Calculated properties

| Formula | Symmetry | Functional | Result |
|---|---|---|---|
| rhombohedral La1 Sb2 Sc1 | R-3m, rhombohedral | r²SCAN+rVV10 | real dielectric function ε_1(633 nm) 8.8; ε″(633 nm) 13 |
| monoclinic Ca1 Rb2 S4 Sn2 | C2/m, monoclinic | HSE06 | theoretical bandgap energy 1.4 eV |
| tetragonal Fe1 Ni9 Ta2 | P4/mmm, tetragonal | r2SCAN | mean imaginary part of the interband dielectric function from 800 to 2500 nm 37 |
| trigonal La2 Pt6 Si1 | P-3m1, trigonal | r2SCAN | reflectance at a wavelength of 450 nm 51 %; reflectance at a wavelength of 550 nm 53 %; reflectance at a wavelength of 633 nm 53 %; reflectance at a wavelength of 650 nm 53 % |
| LaPd4CuSb2 | R-3m | r2SCAN | atomic volume 19 Å³/atom |
| tetragonal Cu2 Ga2 Mn4 N1 | P4/mmm, tetragonal | r2SCAN | plasma frequency 2.23 eV; root-mean-square Fermi velocity 2.68 ×10⁵ m/s; ρλ 28.7 ×10⁻¹⁶ Ω m² |
| SrPt2ZnGa | I-4m2 | r2SCAN | worst-axis resistivity scaling figure of merit ρ_0 × λ 15.7 ×10⁻¹⁶ Ω m² |
| orthorhombic Ge2 Ir1 | Pnnm, orthorhombic | r2SCAN | mean imaginary part of the interband dielectric function from 800 to 2500 nm 16 |
| orthorhombic S1 Sc3 | Cmcm, orthorhombic | r2SCAN | unscreened Drude ħω_p 2.25 eV; minimum unscreened plasma energy over polarizations 0.79 eV; lowest plasmon frequency 11.59 eV; solar absorptance α_s (opaque) 51 %; visible light transmittance of a 10 nm film 33 %; spectral extent of optical hyperbolicity 0.06 eV |
| hexagonal As1 B1 O3 Sr3 | P63/mmc, hexagonal | r²SCAN shifted to the HSE06 gap | absorption threshold for vertical transitions at α = 1 μm⁻¹ 2.98 eV; theoretical excess of the optical onset over the energy gap 0.21 eV; absorption threshold for vertical transitions at α = 10 μm⁻¹ 3.22 eV; α at 589 nm (direct transitions only) 0.00 per μm; theoretical maximum power conversion efficiency of a 0.5 μm thick solar cell from direct absorption 4.4 % |
| tetragonal Ge2 Pd1 Si1 Sr1 | I4mm, tetragonal | r2SCAN | plasma frequency 5.33 eV; root-mean-square Fermi velocity 8.06 ×10⁵ m/s; ρλ 14.9 ×10⁻¹⁶ Ω m²; lowest free-carrier plasma energy 4.42 eV; max. plasma freq. 5.73 eV; ρ_0λ along the best axis 13.6 ×10⁻¹⁶ Ω m² |
| monoclinic Sb1 Se5 Y6 | C2/m, monoclinic | r²SCAN+rVV10 | atomic volume 25 Å³/atom |
| rhombohedral Hg1 S1 Se1 V1 | R3m, rhombohedral | r²SCAN+rVV10 | vanadium site moment 0.86 Bohr magnetons; selenium site moment -0.09 Bohr magnetons; sulfur site moment -0.04 Bohr magnetons |
| orthorhombic As1 Au2 Na4 Sb1 | Amm2, orthorhombic | r2SCAN | n(As 4s) per atom summed over filled states 1.8; mean energy of the filled arsenic 4s states measured from the valence band edge -10.30 eV; n(As 4p) per atom summed over filled states 4.3; mean energy of the filled arsenic 4p states measured from the valence band edge -1.97 eV |
| Mg3Ag4Al | R-3m | r2SCAN | real dielectric function ε_1(633 nm) -3.0; ε″(633 nm) 22 |
| orthorhombic Au1 K1 Te2 Zn1 | Cmme, orthorhombic | r²SCAN+rVV10 | average K Bader charge 0.84 e; average Zn Bader charge 0.59 e; average Au Bader charge -0.24 e; average Te Bader charge -0.59 e |